Simulation summary

HfSiO4 [I4_1/amd, tetragonal], substitutional aluminum impurity at the silicon site paired with silicon on the hafnium site, charge -1, atom: O with 1 Al at 1.74 Å and 2 Hf at 2.03 to 2.20 Å, 1.7 Å from the defect by PBEsol ΔSCF on r²SCAN geometries (remark: such values missed their lab check) => O 1s core-level shift relative to the perfect crystal -1.19 eV
amorphous oxide of Ga and Zn in the atomic ratio 1:1, O atom (neighbours Ga at 1.87 Å (which has 4 O), Zn at 1.99 Å (4 O), Zn at 2.04 Å (4 O), Zn at 2.08 Å (4 O)), quenched, defect-free, sample ID 8 by r²SCAN ΔSCF (remark: not checked against measurements; a learned potential made the glass) => ΔBE(O 1s) relative to the O mean in the defect-free film 0.23 eV
amorphous HfO2 with 6.7 F atoms/nm², O atom (bonded to C, and to 2 Hf of the surface) of intact adsorbed HCOOH, adsorbed at a surface density of 0.84 × 10¹⁴ per cm² by r²SCAN ΔSCF on r²SCAN+rVV10 geometries (remark: not checked against measurements; one small patch, and a learned potential made the glass; the surface is metastable, as it has a lower form; at best metastable, as a reacted form is lower; a bond of the surface opens) => O 1s XPS chemical shift referenced to the O atom bonded to C in the free HCOOH molecule 0.20 eV, initial-state component of the O 1s binding energy shift with respect to O bound to C in gaseous HCOOH 2.07 eV, final-state effect on the O 1s core-electron binding energy shift from O bonded to C in gaseous HCOOH -1.87 eV
β-Si3N4(0001) with 6.0 NH2 and 6.0 NH per nm², O atom (bonded to C and Ti; accepting an H bond from N; one of 4 alike) of intact adsorbed Ti(OMe)4, coverage 0.67 per nm² by PBEsol ΔSCF on r²SCAN+rVV10 geometries (remark: not checked against measurements) => core-level O 1s binding-energy shift (relative to O bonded to C and Ti in gaseous Ti(OMe)4) -1.65 eV
amorphous indium gallium zinc oxide with an atomic ratio of In:Ga:Zn = 1:3:2, O atom (of a hydroxyl; neighbours Zn at 1.94 Å (which has 5 O), In at 2.13 Å (4 O); H at 0.977 Å; 0.98 Å from the defect) at interstitial H (charge -1; as a hydroxyl; nearest metals Zn at 2.3 Å, Zn at 2.4 Å, Ga at 2.6 Å, In at 2.6 Å and In at 3.0 Å) by HSE06 ΔSCF on r²SCAN geometries (remark: a learned potential made the glass; metals trap two of the electrons, and in HSE06 such forms are almost never as stable as charge +1; without the cell's charged background, about 0.2 eV higher per unit of positive charge) => ΔBE(O 1s) relative to the O mean in the defect-free film 0.22 eV
SiO2/relaxed Si0.25Ge0.75(001), O atom (bonded to 2 Si at 1.64 to 1.65 Å with an angle of 157°; 3.5 Å from the defect's centre; 1.8 Å into the amorphous SiO2 from the interface) at a Ge dangling bond (backed by two Ge and one Si) (charge 0; spin moment 1 μB; 0.5 Å into the Si0.25Ge0.75 from the interface) in a stack by PBEsol ΔSCF on HSE06 geometries (remark: atoms' shifts narrowly missed their lab check; one small model of the interface; the alloy is an ordered stand-in; the mean of any spin-split line) => O 1s core-level shift (CLS) referenced to the same atom in the defect-free cell -0.06 eV
clean Si0.5Ge0.5(100)-p(2×2) with buckled dimers, O atom (bonded to O, and to Ge of the surface) of intact adsorbed O2, adsorbed at a surface density of 0.82 × 10¹⁴ per cm² by PBEsol ΔSCF on r²SCAN+rVV10 geometries (remark: not checked against measurements; one random arrangement of the alloy; at best metastable, as a reacted form is lower; less sure, as electrons probably drifted into a level that the hole pulls down) => O 1s XPS peak shift in binding energy, referenced to O with 2 bonded H neighbours in H2O vapour -3.85 eV
Hf0.5Zr0.5O2 (orthorhombic, (100) orientation) on SiO2 (amorphous), O atom (bonded to 1 H at 0.98 Å, 1 Si at 1.64 Å and 1 Hf at 2.30 Å; bonded to the added H; 0.7 Å into the amorphous SiO2 from the interface) at an O vacancy with added H (charge +3; 1.4 Å into the amorphous SiO2 from the interface) in a stack by r²SCAN ΔSCF on HSE06 geometries (remark: atoms' shifts narrowly missed their lab check; one small model of the interface; the alloy is an ordered stand-in; includes a wider rearrangement of the stack; atoms move off their sites; the passivant doesn't stay bonded at the defect) => O 1s core-level shift (CLS) referenced to the same atom in the defect-free cell 3.48 eV
amorphous indium gallium zinc oxide with an atomic ratio of In:Ga:Zn = 1:1:2, O atom (of a hydroxyl; neighbours Zn at 1.98 Å (which has 4 O), In at 2.24 Å (6 O), In at 2.39 Å (6 O); H at 0.968 Å; 0.97 Å from the defect) at interstitial H (charge -1; as a hydroxyl; nearest metals Zn at 2.4 Å, In at 2.6 Å, In at 2.7 Å, Ga at 2.9 Å and Zn at 2.9 Å) by HSE06 ΔSCF on r²SCAN geometries (remark: a learned potential made the glass; it may ionize in a larger cell; metals trap two of the electrons, and in HSE06 such forms are almost never as stable as charge +1; includes a lasting rearrangement of the glass; without the cell's charged background, about 0.2 eV higher per unit of positive charge) => ΔBE(O 1s) relative to the O mean in the defect-free film 1.53 eV
amorphous HfO2 film on amorphous Al2O3, O atom (bonded to 2 Al at 1.78 to 1.79 Å and 1 Hf at 2.04 Å; 3.3 Å from the defect's centre; 1.0 Å into the amorphous Al2O3 from the interface) at interstitial H (charge +1; 0.6 Å into the amorphous HfO2 from the interface) in a stack by HSE06 ΔSCF (remark: atoms' shifts narrowly missed their lab check; one small model of the interface; includes a wider rearrangement of the stack) => O 1s core-level shift (CLS) referenced to the same atom in the defect-free cell 0.15 eV
HfO2/SiO2 on Si0.75Ge0.25(001) strained to Si, O atom (bonded to 1 Si at 1.57 Å and 1 Hf at 2.10 Å with an angle of 139°; 2.6 Å from the defect's centre; 1.8 Å into the amorphous SiO2 from the SiO2/HfO2 interface nearest the channel's lower face) at interstitial H (charge -1; 2.0 Å into the amorphous SiO2 from the Si0.75Ge0.25/SiO2 interface at the channel's lower face) in a stack by PBEsol ΔSCF on HSE06 geometries (remark: atoms' shifts narrowly missed their lab check; one small model of the interface; the alloy is an ordered stand-in; atoms move off their sites) => O 1s core-level shift (CLS) referenced to the same atom in the defect-free cell -2.23 eV, O 1s binding-energy shift excluding final-state screening, vs. the same atom with no defect -2.00 eV, final-state component of the O 1s CLS vs. the same atom in the defect-free cell -0.23 eV
amorphous oxide of In and Ga in the atomic ratio 3:1, O atom (neighbours Ga at 1.98 Å (which has 5 O), Ga at 2.03 Å (5 O), In at 2.22 Å (6 O), In at 2.24 Å (6 O)), quenched, defect-free, sample ID 7 by LAK ΔSCF on r²SCAN geometries (remark: not checked against measurements; a learned potential made the glass) => ΔBE(O 1s) relative to the O mean in the defect-free film 0.17 eV
hexagonal La2O3 [P-3m1], Hf on La's site next to interstitial O, charge -1, atom: O with 1 Hf at 2.03 Å and 3 La at 2.49 to 2.58 Å, 2.0 Å from the defect by PBEsol ΔSCF on r²SCAN geometries (remark: such values missed their lab check) => O 1s core-level shift relative to the same site in the perfect crystal 0.36 eV, O 1s binding energy minus its site-averaged value in the defect-free lattice 0.48 eV
rhombohedral perovskite AlLaO3, substitutional calcium impurity at the lanthanum site paired with the oxygen vacancy, charge +1, atom: O with 2 Al at 1.85 to 1.95 Å, 3 La at 2.63 to 2.82 Å and 1 Ca at 2.65 Å, 2.5 Å from the defect by HSE06 ΔSCF on r²SCAN geometries (remark: such values missed their lab check) => O 1s core-level shift relative to the perfect crystal 0.23 eV
(2×2)-O_fcc/Ir(111) at θ_O = 0.25, O atom (bonded to W) of intact adsorbed WOCl4, adsorbed at a surface density of 0.98 × 10¹⁴ per cm² by r²SCAN ΔSCF on r²SCAN+rVV10 geometries (remark: not checked against measurements; partly dissociated, with a bond stretched by over 18%; at best metastable, as a reacted form is lower; a bond of the surface opens) => ΔBE(O 1s) vs. O bonded to W in WOCl4(g) (adsorbate-free surface work function Φ added) -3.32 eV, O 1s BE shift, initial-state part (adsorbate-free surface WF added, reference: O bonded to W in gas-phase WOCl4) -1.28 eV, O 1s BE shift due to final-state effects, referenced to O bound to W in WOCl4 vapor (WF of the adsorbate-free surface added to the BE) -2.04 eV
monoclinic HfO2(010) between Pt(111) electrodes, O atom (bonded to 1 Si at 1.68 Å and 2 Hf at 2.06 to 2.17 Å; bonded to the added Si; 3.9 Å into the monoclinic HfO2(010) from the electrode's outer plane) at Si on Hf's site (3.2 Å into the monoclinic HfO2(010) from the electrode's outer plane) in a stack by r²SCAN ΔSCF (remark: atoms' shifts narrowly missed their lab check; one small model of the interface; atoms move off their sites; the shift's zero is unsure by a few tenths of an eV) => binding-energy shift of the O 1s photoelectron line from its mean position in defect-free m-HfO2(010) at 3–5.5 Å from the metal 0.64 eV
nitrided SiO2 on the (0001) and (000-1) faces of 4H-SiC, O atom (bonded to 2 Si at 1.62 to 1.68 Å with an angle of 118°; 3.1 Å from the defect's centre; 4.0 Å into the amorphous SiO2 from the interface at the Si face (0001) of 4H-SiC) at interstitial H (charge +1; 1.4 Å into the amorphous SiO2 from the interface at the Si face (0001) of 4H-SiC) in a stack by r²SCAN ΔSCF on HSE06 geometries (remark: atoms' shifts narrowly missed their lab check; one small model of the interface) => O 1s core-level shift (CLS) referenced to the same atom in the defect-free cell 0.90 eV
clean (101)-oriented anatase-type TiO2 surface, O atom (bonded to C; one of 4 alike) of intact adsorbed Mo(CO)6, adsorbed at a surface density of 0.86 × 10¹⁴ per cm² by HSE06 ΔSCF on r²SCAN+rVV10 geometries (remark: not checked against measurements) => core-level O 1s binding-energy shift relative to O bonded to C in gaseous hexacarbonylmolybdenum -0.22 eV
HfO2/SiO2 gate stack on Si(110), O atom (bonded to 4 Hf at 2.11 to 2.66 Å; 2.2 Å from the defect's centre; 1.7 Å into the amorphous HfO2 from the SiO2/HfO2 interface nearest the channel's upper face) at an O vacancy (charge +2; 3.5 Å into the amorphous HfO2 from the SiO2/HfO2 interface nearest the channel's upper face) in a stack by r²SCAN ΔSCF on HSE06 geometries (remark: atoms' shifts narrowly missed their lab check; one small model of the interface; includes a wider rearrangement of the stack; atoms move off their sites; the defect has rebonded away from its first site; a final state kept from drawing electrons into an empty level; includes this model's interface dipole) => O 1s XPS chemical shift from the mean line inside the amorphous SiO2 on the top face of the channel in the defect-free stack -0.90 eV
amorphous indium gallium zinc oxide with an atomic ratio of In:Ga:Zn = 1:1:4, O atom (neighbours Zn at 1.95 Å (which has 4 O), In at 2.12 Å (4 O), In at 2.15 Å (4 O), Zn at 2.26 Å (4 O); 2.56 Å from the defect) at an O vacancy (charge 0; the missing O was bonded to 1 In, 1 Ga and 2 Zn; nearest metals Ga at 1.6 Å, Zn at 1.7 Å, In at 2.1 Å, Zn at 2.6 Å and Ga at 3.3 Å) by LAK ΔSCF on r²SCAN geometries (remark: not checked against measurements; a learned potential made the glass) => ΔBE(O 1s) relative to the O mean in the defect-free film 0.65 eV
amorphous HfO2 film on amorphous In2O3, O atom (bonded to 1 Hf at 2.09 Å and 3 In at 2.22 to 2.39 Å; 2.3 Å from the defect's centre; 2.1 Å into the amorphous In2O3 from the interface) at an O vacancy (charge +2; 2.6 Å into the amorphous In2O3 from the interface) in a stack by PBEsol ΔSCF on HSE06 geometries (remark: atoms' shifts narrowly missed their lab check; one small model of the interface; includes a wider rearrangement of the stack) => E_B − ⟨E_B⟩ for O 1s (average taken inside the amorphous In2O3 without the defect) 0.44 eV, initial-state contribution to the O 1s core-level shift relative to the mean line position inside defect-free amorphous In2O3 0.45 eV, final-state term in ΔE_B(O 1s), taking the interior mean of the defect-free amorphous In2O3 as zero -0.01 eV
Ge(001)–GeO2 interface, O atom (bonded to 1 H at 0.99 Å and 2 Ge at 1.88 to 1.90 Å; bonded to the added H; 4.8 Å into the amorphous GeO2 from the interface) at interstitial H (charge +1; 3.8 Å into the amorphous GeO2 from the interface) in a stack by r²SCAN ΔSCF on HSE06 geometries (remark: atoms' shifts narrowly missed their lab check; one small model of the interface; a final state kept from drawing electrons into an empty level) => O 1s core-level shift (CLS) referenced to the same atom in the defect-free cell 2.84 eV
amorphous indium gallium zinc oxide with an atomic ratio of In:Ga:Zn = 3:2:1, O atom (of those within 4 Å) whose 1s level changes most at an O vacancy (charge 0) by HSE06 ΔSCF on r²SCAN geometries (remark: not checked against measurements; a learned potential made the glass; some sites may ionize in a larger cell; some sites aren't minima in HSE06; some sites include a lasting rearrangement of the glass) => O 1s ⟨ΔE_b⟩ over the 7 sites with bonds to 1 In, 1 Ga and 1 Zn (zero at the mean O binding energy of the film without defects) -0.15 eV
Al2O3 on 4H-SiC(0001), O atom (bonded to 1 H at 0.97 Å, 1 Si at 1.73 Å and 1 Al at 1.93 Å; bonded to the added H; 0.8 Å into the amorphous Al2O3 from the interface at the Si face (0001) of 4H-SiC) at interstitial H (charge +1; 1.2 Å into the amorphous Al2O3 from the interface at the Si face (0001) of 4H-SiC) in a stack by HSE06 ΔSCF (remark: atoms' shifts narrowly missed their lab check; one small model of the interface) => E_B − ⟨E_B⟩ for O 1s (average taken inside the amorphous Al2O3 without the defect) 1.81 eV
amorphous indium gallium zinc oxide with an atomic ratio of In:Ga:Zn = 5:1:3, O atom (neighbours Zn at 2.08 Å (which has 4 O), In at 2.17 Å (6 O), In at 2.18 Å (6 O), In at 2.29 Å (5 O)), quenched, defect-free, sample ID 5 by r²SCAN ΔSCF (remark: not checked against measurements; a learned potential made the glass) => ΔBE(O 1s) relative to the O mean in the defect-free film -0.23 eV
amorphous oxide of In and Zn in the atomic ratio 1:5, O atom (neighbours Zn at 1.98 Å (which has 4 O), Zn at 1.98 Å (4 O), In at 2.18 Å (6 O), In at 2.18 Å (6 O)), quenched, defect-free, sample ID 3 by HSE06 ΔSCF on r²SCAN geometries (remark: not checked against measurements; a learned potential made the glass) => ΔBE(O 1s) relative to the O mean in the defect-free film 0.04 eV
bare GaN (10-10) substrate, O atom (bonded to C, and to Ga of the surface) of intact adsorbed acetylacetone (enol), adsorbed at a surface density of 1.01 × 10¹⁴ per cm² by HSE06 ΔSCF on r²SCAN+rVV10 geometries (remark: not checked against measurements; at best metastable, as a reacted form is lower) => O 1s binding energy minus that of O bonded to C in gaseous acetylacetone -0.50 eV
α-Al2O3 [R-3c, rhombohedral], substitutional lanthanum impurity at the aluminum site paired with a substitutional zinc impurity at the aluminum site, charge -1, atom: O with 2 Al at 1.78 to 1.88 Å, 1 Zn at 2.07 Å and 1 La at 2.12 Å, 2.1 Å from the defect by PBEsol ΔSCF on r²SCAN geometries (remark: such values missed their lab check) => O 1s core-level shift relative to the perfect crystal -1.43 eV
amorphous oxide of In and Ga in the atomic ratio 1:2, O atom (neighbours Ga at 1.83 Å (which has 4 O), In at 2.12 Å (5 O), In at 2.26 Å (6 O)), quenched, defect-free, sample ID 5 by r²SCAN ΔSCF (remark: not checked against measurements; a learned potential made the glass) => ΔBE(O 1s) relative to the O mean in the defect-free film 0.27 eV
SiO2 on the polar faces of GaN, O atom (bonded to 1 Si at 1.61 Å and 1 Ga at 1.83 Å with an angle of 155°; 3.0 Å from the defect's centre; 1.0 Å into the amorphous SiO2 from the interface at the Ga face (0001) of GaN) at a Ga dangling bond (backed by three N) with added Cl (charge 0; 0.1 Å into the amorphous SiO2 from the interface at the Ga face (0001) of GaN) in a stack by HSE06 ΔSCF (remark: atoms' shifts narrowly missed their lab check; one small model of the interface) => E_B − ⟨E_B⟩ for O 1s (average taken inside the amorphous SiO2 without the defect) -1.33 eV
zinc-blende GaP [F-43m], O on P's site next to a vacancy of Ga, charge -2, atom: O with 3 Ga at 1.99 Å, part of the defect by PBEsol ΔSCF on r²SCAN geometries (remark: such values missed their lab check; one k-point can split like atoms by about 0.3 eV) => O 1s core-level shift with respect to O_P in the +1 charge state -0.77 eV
amorphous oxide of In and Zn in the atomic ratio 1:3, O atom (neighbours Zn at 1.96 Å (which has 4 O), Zn at 2.01 Å (4 O), Zn at 2.12 Å (5 O), In at 2.13 Å (5 O)), quenched, defect-free, sample ID 7 by LAK ΔSCF on r²SCAN geometries (remark: not checked against measurements; a learned potential made the glass) => ΔBE(O 1s) relative to the O mean in the defect-free film 0.48 eV